LAK on r²SCAN geometries run on amorphous GaZnO_x (Ga/Zn = 2/1), H atom (neighbours Ga at 1.58 Å (which has 3 O); nearest O at 2.62 and 2.75 Å) at an O vacancy holding one H (charge +1; as H on metal; the missing O was bonded to 2 Ga and 1 Zn; nearest metals Ga at 1.8 Å, Zn at 2.2 Å, Ga at 2.8 Å, Ga at 3.1 Å and Ga at 3.3 Å) (remark: such values missed their lab check, which had only other elements; a learned potential made the glass) finished: ²H quadrupole coupling constant C_Q = 0.074 MHz, electric field gradient asymmetry parameter = 0.04
HSE06 on r²SCAN geometries run on amorphous 1:4:1 indium-gallium-zinc oxide, H atom (of a hydroxyl; nearest O at 0.969 and 2.13 Å; its O has Ga at 1.86 Å (which has 4 O), Zn at 2.02 Å (5 O)) at interstitial H (charge +1; as a hydroxyl; nearest metals Ga at 2.3 Å, Zn at 2.5 Å, Ga at 2.5 Å, Ga at 2.5 Å and Zn at 2.8 Å) (remark: such values missed their lab check, which had only other elements; a learned potential made the glass) finished: ²H quadrupole coupling constant C_Q = 0.287 MHz, electric field gradient asymmetry parameter = 0.06
DFT-r2SCAN run on amorphous InGaZnO₄, H atom (neighbours Zn at 1.69 Å (which has 4 O), In at 1.85 Å (5 O); nearest O at 2.54 and 2.55 Å) at interstitial H (charge -1; as H on metal; nearest metals Zn at 1.7 Å, In at 1.8 Å, Ga at 2.9 Å, Zn at 3.0 Å and In at 3.2 Å) (remark: such values missed their lab check, which had only other elements; a learned potential made the glass; usually not the lowest form at this charge; includes a lasting rearrangement of the glass) finished: ²H quadrupole coupling constant C_Q = 0.075 MHz, electric field gradient asymmetry parameter = 0.14
HSE06 on r²SCAN geometries run on amorphous 3:1:1 indium-gallium-zinc oxide, H atom (of a hydroxyl; nearest O at 0.985 and 1.91 Å; its O has Zn at 2.12 Å (which has 4 O), In at 2.20 Å (5 O), In at 2.27 Å (4 O)) at interstitial H (charge -1; as a hydroxyl; nearest metals In at 2.5 Å, Zn at 2.7 Å, In at 2.7 Å, In at 2.8 Å and Zn at 3.1 Å) (remark: such values missed their lab check, which had only other elements; a learned potential made the glass; it may ionize in a larger cell; metals trap two of the electrons, and in HSE06 such forms are almost never as stable as charge +1) finished: ²H quadrupole coupling constant C_Q = 0.237 MHz, electric field gradient asymmetry parameter = 0.03
HSE06 on r²SCAN geometries run on amorphous InZnO_x (In/Zn = 5/1), H atom (neighbours In at 1.84 Å (which has 4 O), In at 2.03 Å (5 O); nearest O at 2.88 and 2.94 Å) at an O vacancy holding one H (charge +1; as H on metal; the missing O was bonded to 4 In; nearest metals In at 2.0 Å, In at 2.2 Å, In at 2.8 Å, In at 3.0 Å and In at 3.6 Å) (remark: such values missed their lab check, which had only other elements; a learned potential made the glass) finished: ²H quadrupole coupling constant C_Q = 0.050 MHz, electric field gradient asymmetry parameter = 0.42
HSE06 on r²SCAN geometries run on amorphous 1:1:2 indium-gallium-zinc oxide, H atom (neighbours In at 1.79 Å (which has 3 O), Zn at 1.91 Å (3 O); nearest O at 2.91 and 2.93 Å) at an O vacancy holding two H (charge 0; as two H on metals; the missing O was bonded to 1 In, 1 Ga and 2 Zn; nearest metals In at 1.9 Å, Zn at 2.4 Å, Zn at 2.4 Å, Ga at 2.7 Å and Zn at 3.4 Å) (remark: such values missed their lab check, which had only other elements; a learned potential made the glass; includes a lasting rearrangement of the glass) finished: ²H quadrupole coupling constant C_Q = 0.052 MHz, electric field gradient asymmetry parameter = 0.42
LAK on r²SCAN geometries run on amorphous 2:1:1 indium-gallium-zinc oxide, H atom (neighbours In at 1.87 Å (which has 4 O), In at 2.10 Å (4 O); nearest O at 2.67 and 2.73 Å) at an O vacancy holding one H (charge +1; as H on metal; the missing O was bonded to 2 In and 1 Ga; nearest metals In at 2.1 Å, In at 2.4 Å, Zn at 2.6 Å, Ga at 2.7 Å and Zn at 3.1 Å) (remark: such values missed their lab check, which had only other elements; a learned potential made the glass) finished: ²H quadrupole coupling constant C_Q = 0.040 MHz, electric field gradient asymmetry parameter = 0.42
DFT-r2SCAN run on amorphous Ga₂O₃, H atom (of a hydroxyl; nearest O at 0.980 and 1.76 Å; its O has Ga at 1.89 Å (which has 5 O), Ga at 1.96 Å (5 O)) at interstitial H (charge -1; as a hydroxyl; nearest metals Ga at 2.4 Å, Ga at 2.4 Å, Ga at 2.5 Å, Ga at 2.8 Å and Ga at 3.2 Å) (remark: such values missed their lab check, which had only other elements; a learned potential made the glass; metals trap two of the electrons, and in HSE06 such forms are almost never as stable as charge +1; includes a lasting rearrangement of the glass) finished: ²H quadrupole coupling constant C_Q = 0.239 MHz, electric field gradient asymmetry parameter = 0.09
HSE06 on r²SCAN geometries run on amorphous 4:1:1 indium-gallium-zinc oxide, H atom (of a hydroxyl; nearest O at 0.984 and 1.81 Å; its O has In at 2.12 Å (which has 5 O), In at 2.21 Å (6 O), Zn at 2.36 Å (5 O)) at interstitial H (charge +1; as a hydroxyl; nearest metals Ga at 2.5 Å, In at 2.5 Å, In at 2.5 Å, Zn at 2.7 Å and In at 3.3 Å) (remark: such values missed their lab check, which had only other elements; a learned potential made the glass) finished: ²H quadrupole coupling constant C_Q = 0.239 MHz, electric field gradient asymmetry parameter = 0.06
DFT-r2SCAN run on amorphous 1:3:2 indium-gallium-zinc oxide, H atom (neighbours In at 1.80 Å (which has 4 O), Zn at 2.19 Å (4 O); nearest O at 2.56 and 2.62 Å) at interstitial H (charge -1; as H on metal; nearest metals In at 1.8 Å, Zn at 2.2 Å, Zn at 2.9 Å, Zn at 2.9 Å and Ga at 3.1 Å) (remark: such values missed their lab check, which had only other elements; a learned potential made the glass; usually not the lowest form at this charge; includes a lasting rearrangement of the glass) finished: ²H quadrupole coupling constant C_Q = 0.055 MHz, electric field gradient asymmetry parameter = 0.03
DFT-r2SCAN run on amorphous 5:1:6 indium-gallium-zinc oxide, H atom (of a hydroxyl; nearest O at 0.991 and 1.71 Å; its O has Zn at 1.94 Å (which has 4 O), Zn at 2.22 Å (5 O), In at 2.26 Å (6 O)) at interstitial H (charge +1; as a hydroxyl; nearest metals Zn at 2.2 Å, Zn at 2.3 Å, Zn at 2.4 Å, In at 2.8 Å and In at 2.9 Å) (remark: such values missed their lab check, which had only other elements; a learned potential made the glass) finished: ²H quadrupole coupling constant C_Q = 0.212 MHz, electric field gradient asymmetry parameter = 0.07
LAK on r²SCAN geometries run on amorphous 2:3:1 indium-gallium-zinc oxide, H atom (of a hydroxyl; nearest O at 0.969 and 2.25 Å; its O has Ga at 2.01 Å (which has 5 O), Ga at 2.10 Å (5 O), Ga at 2.17 Å (5 O)) at an O vacancy holding two H (charge +2; as one H on metal and a hydroxyl; the missing O was bonded to 1 In and 2 Ga; nearest metals Ga at 2.0 Å, In at 2.0 Å, Ga at 2.5 Å, Zn at 3.5 Å and Ga at 3.5 Å) (remark: such values missed their lab check, which had only other elements; a learned potential made the glass) finished: ²H quadrupole coupling constant C_Q = 0.287 MHz, electric field gradient asymmetry parameter = 0.03